According to DFT-HSE06, YAsTe in P4/nmm (on the lattice of ScAsTe) has a density of states within about 0.2 eV of the Fermi level of 0.260 states/eV per atom.

At the DFT-r2SCAN level, the strontium lutetium gold sulfide SrLuAuS3 in #63 shows a lattice constant a of 3.972 Å, a lattice constant b of 13.21 Å, a lattice constant c of 10.19 Å, a density of 6.899 g/cm³, a mean distance to the nearest neighbour of 2.597 Å and a mean distance from Au to its 4 nearest neighbours of 2.507 Å.

According to PBEsol+DMFT, LaCoP in I41md (-1.6% biaxial strain in the (001) plane) has a largest lasting moment of a d shell in the paramagnet of 0.347 μB, a largest instantaneous moment of a d shell of 1.452 μB and a mass enhancement of the quasiparticles of 1.462.

At the LAK level, Hf2C in P-3m1 (on the lattice of Ta2C) shows a density of states within about 0.2 eV of the Fermi level of 0.463 states/eV per atom and a mean Fermi velocity of 4.058 10⁵ m/s.